{"compound": "ZrSnSe4", "system": "2D form", "method": "PW91", "work function [eV]": 5.85}